Calculated properties

Ga2Fe5Si (C2/m)
functional: r2SCAN
crystal density: 7.51 g/cm³
energy above the lowest-energy combination of other phases: 104 meV atom⁻¹
E_coh per atom: 4.27 eV per atom
DOS(E_F): 0.49 per eV per atom

PbCa2SiN4 (I-42m)
functional: r2SCAN
crystal density: 5.12 g/cm³
energy above the lowest-energy combination of other phases: 381 meV atom⁻¹
E_coh per atom: 4.44 eV per atom

KAl3Si3O12H2 (Cc)
functional: r2SCAN
crystal density: 2.82 g/cm³
energy above the lowest-energy combination of other phases: 8 meV atom⁻¹
E_coh per atom: 5.90 eV per atom
measured: KAl3Si3O12H2 (muscovite, C2/c): density = 2.831 g/cm³ (298 K, X-ray diffraction)

Fe3B2 (P4/mbm)
functional: r2SCAN
ferromagnetic stabilization energy at fixed geometry: 148.5 meV per magnetic atom
shift in FM stabilisation energy relative to antiparallel order for each 1% of volume expansion: 1.20 meV per magnetic atom
ratio of local moment magnitudes in the ferromagnetic state to those in the antiferromagnetic state: 1.07
relative volume excess of the ferromagnetic state over the antiparallel spin state: 0.56 %

InAl2N3 (Cmc21)
functional: HSE06
computed lowest direct bandgap: 3.51 eV

SrLaZnRuO6 (Pc)
functional: a test of r²SCAN's magnetic order (no splitting calculated)
remark: not an altermagnet
average altermagnetic splitting ⟨ΔE⟩ from HSE06: 0.000 eV

CoO2 (C2/m)
functional: r²SCAN+U+rVV10
shear modulus: 54 GPa
Young's modulus: 142 GPa

Ni7Ca2 (R-3m)
functional: r2SCAN
crystal density: 6.51 g/cm³
energy above the lowest-energy combination of other phases: -3 meV atom⁻¹
E_coh per atom: 4.19 eV per atom
DOS(E_F): 0.72 per eV per atom

KCl5 (P-1)
functional: rev-vdW-DF2
crystal density: 2.17 g/cm³
energy above the lowest-energy combination of other phases: 33 meV atom⁻¹

Ti2AlB6 (P6/mmm), (0001) surface
functional: r2SCAN
surface energy γ: 1.56 J m⁻²

Cu9Mn3Sc2As7 (P-6), (21-30) facet
functional: r2SCAN
surface energy γ: 0.92 J m⁻²

FeLiRb2F6 (Fm-3m)
functional: r²SCAN+U
bulk modulus B_0: 50 GPa